Computed values

Q: What does r2SCAN+rVV10 with HSE06 band edges give for the hexagonal MoSe2(0001)/rhombohedral La2GeI2(0001) heterointerface?
A: The E_v(MoSe2) - E_v(La2GeI2) is -0.33 eV and the E_c(MoSe2) - E_c(La2GeI2) is 0.43 eV.